First-principles data

At the HSE06 level, La4Ni3O8 (I4/mmm) shows a calculated bandgap energy of 0.00 eV.